r2SCAN meta-GGA predicts that orthorhombic Ag2PbGeS4 in Ama2, orthorhombic has a minimum site-exchange energy of two unlike atoms of 0.66 eV.
r2SCAN meta-GGA predicts that orthorhombic Zr3WN6 in Cmc21, orthorhombic has a minimum site-exchange energy of two unlike atoms of 2.72 eV.
r2SCAN meta-GGA gives Tb4ZnSi3 in Pmm2 a minimum site-exchange energy of two unlike atoms of -0.35 eV.
r2SCAN+rVV10 predicts that VMoSe2S2 in P-6m2 has a minimum site-exchange energy of two unlike atoms of 0.60 eV.
r2SCAN meta-GGA gives orthorhombic LiIr3 in Imm2, orthorhombic a minimum site-exchange energy of two unlike atoms of 1.29 eV.
r2SCAN+rVV10 predicts that chalcopyrite AgGaSe2 in I-42d, tetragonal has a minimum site-exchange energy of two unlike atoms of 1.55 eV.
r2SCAN meta-GGA predicts that fluorite-type AuGa2 has a minimum site-exchange energy of two unlike atoms of 0.88 eV.
r2SCAN meta-GGA predicts that rhombohedral Ti12Ga8N3 in R32, rhombohedral (elements: metals) has a minimum site-exchange energy of two unlike atoms of 1.66 eV.
r2SCAN meta-GGA predicts that half-Heusler ZrNiSn in F-43m, cubic (elements: metals) (remark: another defect is cheaper) has a minimum site-exchange energy of two unlike atoms of 5.26 eV.
r2SCAN meta-GGA predicts that trigonal ordered Mg0.2Zn0.8Te in P3m1, trigonal has a minimum site-exchange energy of two unlike atoms of -0.05 eV.
r2SCAN+rVV10 gives CuGa2AsSe2 in I-4m2 a minimum site-exchange energy of two unlike atoms of 0.64 eV.
r2SCAN meta-GGA gives orthorhombic Hf3Co8Cu in Cmcm, orthorhombic (elements: metals) a minimum site-exchange energy of two unlike atoms of 0.36 eV.
r2SCAN+rVV10 gives rhombohedral Sb2TeSe2 in R3m, rhombohedral a minimum site-exchange energy of two unlike atoms of 0.97 eV.
r2SCAN meta-GGA predicts that Cu2ScTe3 in C2/m (remark: another defect is cheaper) has a minimum site-exchange energy of two unlike atoms of 1.31 eV.
r2SCAN+rVV10 predicts that OsSb2 in Pnnm (elements: metals) (remark: another defect is cheaper) has a minimum site-exchange energy of two unlike atoms of 5.89 eV.
r2SCAN meta-GGA gives monoclinic Ca5Au4 in P21/c, monoclinic (remark: another defect is cheaper) a minimum site-exchange energy of two unlike atoms of 2.04 eV.
r2SCAN+rVV10 predicts that tetragonal Zr3Te2 in I4/mmm, tetragonal has a minimum site-exchange energy of two unlike atoms of 2.97 eV.
r2SCAN meta-GGA gives BaZnOTe in P63mc a minimum site-exchange energy of two unlike atoms of 3.62 eV.
r2SCAN meta-GGA predicts that monoclinic Cu2HgSnSeS3 in Cm, monoclinic has a minimum site-exchange energy of two unlike atoms of 0.17 eV.
r2SCAN meta-GGA gives orthorhombic FeRh4Si2 in Pnma, orthorhombic (elements: metals) a minimum site-exchange energy of two unlike atoms of 0.31 eV.
r2SCAN meta-GGA predicts that monoclinic Ni5Pt7 in C2/m, monoclinic has a minimum site-exchange energy of two unlike atoms of -0.14 eV.
r2SCAN+rVV10 gives tetragonal In2GeTe in I-42d, tetragonal a minimum site-exchange energy of two unlike atoms of 0.53 eV.
r2SCAN meta-GGA gives tetragonal RhPt3 in I4/mmm, tetragonal a minimum site-exchange energy of two unlike atoms of 0.03 eV.
r2SCAN meta-GGA predicts that monoclinic Pt5Ge2 in C2/c, monoclinic has a minimum site-exchange energy of two unlike atoms of 1.59 eV.
r2SCAN meta-GGA predicts that hexagonal Sc5Pb3 in P63/mcm, hexagonal has a minimum site-exchange energy of two unlike atoms of 3.32 eV.
r2SCAN meta-GGA gives monoclinic KGdPdO3 in C2/m, monoclinic (elements: metals) a minimum site-exchange energy of two unlike atoms of 1.01 eV.
r2SCAN meta-GGA gives BaErCuS3 in Cmcm (remark: another defect is cheaper) a minimum site-exchange energy of two unlike atoms of 2.98 eV.
r2SCAN meta-GGA gives AcIr6Si4 in P-6m2 a minimum site-exchange energy of two unlike atoms of 2.84 eV.
r2SCAN meta-GGA predicts that Zr2Ir in I4/mcm has a minimum site-exchange energy of two unlike atoms of 2.67 eV.
r2SCAN meta-GGA gives hexagonal Sc2Fe3Si in P63/mmc, hexagonal a minimum site-exchange energy of two unlike atoms of 1.25 eV.
HSE06 hybrid DFT predicts that trirutile MgTa2O6 (elements: metals) has a minimum site-exchange energy of two unlike atoms of 0.86 eV.
r2SCAN meta-GGA predicts that Cu2MgSiS4 in Pmn21 has a minimum site-exchange energy of two unlike atoms of 0.35 eV.